## reaction PtF6* + Si* → PtF5* + SiF* on Si-terminated PtSi(011) (axes b < a < c)
rev-vdW-DF2 results
remark: the surface itself rearranges; DFT didn't follow the whole path
Pt-F distance in the transition state (breaking bond): 2.18 Å
F-Si distance in the transition state (forming bond): 3.34 Å
magnitude of the transition state's imaginary frequency (rigid slab): 24 cm-1
net Bader charge on the adsorbate in the transition state: -1.36 e
zero-point correction to the forward barrier: 0.00 eV